Calculations on Cu3Nb4 in P6/mmm, #191 with RPA@r²SCAN yield a ΔEf of 0.0 eV per atom.